DFT results

DFT-PBEsol predicts that CsTaOBrCl$_3$ in P1 has a calculated band gap of 2.6 eV.